Calculated properties

DFT (r2SCAN) gives orthorhombic KNaGeO3 in Pna2_1, no. 33 a refractive index for light polarized along the a axis of 1.633, a n (E ∥ b) of 1.645 and a refractive index nc (E ∥ c) of 1.645.
DFT (r2SCAN) predicts that hexagonal W2MoTe6 in P-6m2, no. 187 has an ordinary refractive index of 4.167 and a refractive index nc (E ∥ c) of 2.608.
DFT (r2SCAN) predicts that Tl3Ga9O2S13 in P-6 has an ordinary refractive index of 2.338 and a refractive index nc (E ∥ c) of 2.350.
DFT (r2SCAN) predicts that Bi2OSF2 in Pmc21 has a refractive index for light polarized along the a axis of 2.589, a n (E ∥ b) of 2.227 and a refractive index nc (E ∥ c) of 2.449.
DFT (r2SCAN) predicts that orthorhombic MgBeTe2 in Pmn2_1, no. 31 has a refractive index for light polarized along the a axis of 2.438, a n (E ∥ b) of 2.449 and a refractive index nc (E ∥ c) of 2.432.
r2SCAN and r2SCAN+rVV10 predicts that monoclinic Ag2Al2TeSe3 in C2, no. 5 has a refractive index for light polarized at θ = 76° from z and φ = 0° from x of 2.512, a n (E ∥ b) of 2.565 and a refractive index for light polarized at θ = 14° from z and φ = 180° from x of 2.586.
r2SCAN and r2SCAN+rVV10 predicts that orthorhombic InGaP2S8 in P222, no. 16 has a refractive index for light polarized along the a axis of 2.066, a n (E ∥ b) of 2.042 and a refractive index nc (E ∥ c) of 1.928.
DFT (r2SCAN) predicts that tetragonal Cu2InBSe4 in I-4, no. 82 has an ordinary refractive index of 3.047 and a refractive index nc (E ∥ c) of 3.068.
DFT (r2SCAN) gives orthorhombic MgHg2Te3 in Cmc2_1, no. 36 a refractive index for light polarized along the a axis of 2.938, a n (E ∥ b) of 2.961 and a refractive index nc (E ∥ c) of 2.982.
DFT (r2SCAN) predicts that trigonal BaSrZn2O2Se2 in P3m1, no. 156 has an ordinary refractive index of 2.287 and a refractive index nc (E ∥ c) of 2.045.
DFT (r2SCAN) predicts that C12H18BaN8O10 in C2 has a refractive index for light polarized at θ = 44° from z and φ = 180° from x of 1.560, a n (E ∥ b) of 1.621 and a refractive index for light polarized at θ = 46° from z and φ = 0° from x of 1.686.
DFT (r2SCAN) gives orthorhombic KSr4(BO3)3 in Ama2, no. 40 a refractive index for light polarized along the a axis of 1.706, a n (E ∥ b) of 1.696 and a refractive index nc (E ∥ c) of 1.732.